Calculations on VHfZrNbO8 (I-4) with rev-vdW-DF2 (remark: doubtful: it includes the strain energy of another functional's geometry) yield an enthalpy of mixing ΔH_mix from the I-4 end members VHf2NbO8 and VZr2NbO8 of 0.570 meV/atom.